Formula, Symmetry, Case, Method, Remark, Result
ordered Cd0.4Hg0.6S0.2Te0.8, Cm, -, DFT-PBEsol, -, shear modulus (Hill average) 14.23 GPa; Young's modulus (Hill average) 38.50 GPa; Poisson's ratio (Hill average) 0.353; longitudinal speed of sound in a polycrystal 2.984 km/s; transverse speed of sound in a polycrystal 1.422 km/s; elastic Debye temperature 149.5 K
BeMg2ZnTe4, P-42m, -, DFT-PBEsol, -, computed band gap 1.8 eV
Si7Ge9, P3m1, +2.4% uniaxial strain along [0001], HISS, -, volume 22 Å³/atom
Zr2GaN, P63/mmc, -, BLYP, -, density of states within about 0.2 eV of the Fermi level 0.334 states/eV per atom
Nb5W3, R32, -, DFT-r2SCAN, doubtful, energy of mixing from W and Nb in the Pm-3n structure 52.77 meV/atom
ordered In0.8Ga0.2As, I-4, -, DFT-r2SCAN, -, lowest optical phonon at the zone centre (negative if imaginary) 64.89 cm⁻¹
Cs5AuCl4, I4/mmm, -, PET-OMat-S (machine-learned potential), -, lowest optical phonon at the zone centre (negative if imaginary) 14.96 cm⁻¹
KLiO, Cmce, -, DFT-r2SCAN, -, longest distance from K to its first shell of neighbours 3.432 Å